Computed values

| Formula | Symmetry | Theory | Bulk modulus B_0 [GPa] |
|---|---|---|---|
| intermetallic MgSn | P4/mmm | PBE | 45 |
| potassium iridium germanide (KIrGe₄) | I4/mcm | r²SCAN | 46 |
| intermetallic Li₂PdIn | F4̄3m | r²SCAN | 66 |
| niobium iron germanide (NbFeGe) | Pnma | r²SCAN | 174 |